DFT results

crystal, space group, system, functional, remark, result
α-Al2O3, R-3c, "Ge on Al's site next to Ge on Al's site, charge +1, spin 1/2, about C3 symmetry, nucleus: O with 3 Al at 1.85 to 2.00 Å and 1 Ge at 1.89 Å, 1.89 Å from the atom with the most spin, mean of 3 alike", DD-PBE0 on HSE06 geometries, "this charge is never the stable one; the sign means little, as η is near 1", ¹⁷O quadrupolar coupling constant CQ 2.78 MHz
monoclinic HfO2, P21/c, "Si on the Hf site adjacent to Ta on the Hf site, charge 0, spin 1/2, about C1 symmetry, nucleus: O with 1 Ta at 2.04 Å and 2 Hf at 2.10 to 2.14 Å, 2.77 Å from the atom with the most spin", r2SCAN on HSE06 geometries, -, ¹⁷O quadrupolar coupling constant CQ -1.60 MHz; ∫(ρ↑ − ρ↓) dV over the atom's Voronoi cell 0.044 electrons